Simulation summary

crystal, space group, case, theory, volume [Å³ per atom]
BaAg₂GeSSe₃, P1, uniaxially strained by -1% along [100], PBEsol, 25.0